compound, space group, system, functional, remark, result
N2Na2Si, "C2/m, no. 12", -, PET-OMat-S (machine-learned potential), without LO-TO splitting, highest-frequency Γ mode without LO–TO splitting 1229 cm-1
InN3ScY, "Imm2, no. 44", -, DFT (PBEsol), -, ε_s 52.9
AlPtSr2, "R3m, no. 160", under uniaxial strain of +2% in the [11-20] direction, optB88-vdW, -, N(E) within ~0.2 eV of E_F 0.810 states/eV per atom; mean carrier speed at the Fermi energy 4.200 10⁵ m/s; uniaxial tensile stress (negative in compression) 0.486 GPa
Pb5SnTe6, "P-31m, no. 162", -, LAK, doubtful: the gap is so narrow that the bands may be inverted, hole eff. mass (directional harmonic avg.) 0.162 mₑ
KScTe2, "R-3m, no. 166", -, PET-OMat-S (machine-learned potential), -, volume 33.1 Å³/atom
BNbSe, "R-3m, no. 166", "+1.5% strain along the [1-100] axis, no transverse cell relaxation", r2SCAN+D3(BJ), without LO-TO splitting, highest-frequency Γ mode without LO–TO splitting 664 cm-1
ZrGe2, Fddd, on the lattice of TaGe2, DFT (PBEsol), -, N(E) within ~0.2 eV of E_F 0.296 states/eV per atom
ordered Ga0.2Al0.8N, "Immm, no. 71", at 9 GPa, r2SCAN meta-GGA, -, calculated direct band gap 4.439 eV